Within PBEsol, monoclinic intermetallic Mg5Pd6Sn [P2/m, monoclinic] is found to have a volume per atom of 15.9 Å^3/atom.

Within PBEsol+D3(BJ), a Hg dopant on a Cu site (Hg_Cu) (site 2 of 2) in monoclinic copper iodide Cu2I3 [Cc, monoclinic] (site fraction 1/12) is found to have a density of states within about 0.4 eV of the Fermi energy of 0.863 states/eV per atom.

Within HSE12s, NaTi5Se8 [C2/m] is found to have a density of states within about 0.4 eV of the Fermi energy of 0.398 states/eV per atom.

Sn substituting for P (site 3 of 4) in Ga2AlP2As [P3m1] (1 in 12) was studied in HSE06, where its theoretical largest spacing between adjacent energy levels near the Fermi level equals 1.456 eV and its theoretical E_LUMO − E_HOMO equals 0.000 eV.